First-principles data

With r2SCAN+D4, we obtain for TiGeTe₄ in Cmc2₁, #36 an E_f of -0.43 eV per atom. Calculations on Mg₄Sr₃ON₄ in P2/m, #10 with r²SCAN yield an E_f of -1.19 eV per atom. With r²SCAN, we obtain for CaNi5Pt42 in P-3m1 an E_f of -0.10 eV per atom. With HSE, we obtain for ThTaN3 in Pm-3m an E_f of -1.33 eV per atom. With r2SCAN+rVV10, we obtain for YbLaAsTe in P4/mmm, #123 an E_f of -1.79 eV per atom. Calculations on Sn₂Sc₂Mg₂O₉ in P-3, #147 with HSE yield an E_f of -2.63 eV per atom. With r²SCAN, we obtain for Ni₇FeN in P1, #1 an E_f of 0.01 eV per atom. With r²SCAN, we obtain for Zr3Ge2 in P4/mbm an E_f of -0.89 eV per atom. With r2SCAN+U, we obtain for WNiZnO₆ in P4₂nm, #102 an E_f of -1.51 eV per atom. Calculations on Co₄Nb₃TiGe₄ in P-43m, #215 with r²SCAN yield an E_f of -0.48 eV per atom. Calculations on ZnCsAsO₄ in P2₁/c, #14 with r²SCAN yield an E_f of -1.73 eV per atom. With r2SCAN+rVV10, we obtain for NaCsSiAs₂ in Cmme, #67 an E_f of -0.56 eV per atom. With r2SCAN+U, we obtain for Ti₉GeO₂₀ in I-4, #82 an E_f of -3.15 eV per atom. Calculations on BiMn3(IO3)(SeO3)7 in P1 with HSE yield an E_f of -0.91 eV per atom. With r²SCAN, we obtain for Zr4W3Mo3Si2 in P-6m2 an E_f of -0.33 eV per atom. Calculations on Pd₅Se₄ in P2₁/c, #14 with r²SCAN yield an E_f of -0.32 eV per atom. With r2SCAN+rVV10, we obtain for AlBeCdAgS₄ in I-4, #82 an E_f of -0.94 eV per atom. Calculations on Sn3WO6 in R3 with rev-vdW-DF2 yield an E_f of -1.63 eV per atom. With r²SCAN, we obtain for Au2InAl3 in R-3m an E_f of -0.42 eV per atom. Calculations on CaNdAlO4 in Cmcm with r²SCAN yield an E_f of -3.46 eV per atom. Calculations on Ca3Ge2 in R-3 with r²SCAN yield an E_f of -0.68 eV per atom. With r²SCAN, we obtain for ScLuBa₂H₂O₄ in I4/mmm, #139 an E_f of -2.67 eV per atom. With r²SCAN, we obtain for InSnTaS6 in P312 an E_f of -0.70 eV per atom. Calculations on UB₆O₁₂ in P-1, #2 with r²SCAN yield an E_f of -2.67 eV per atom.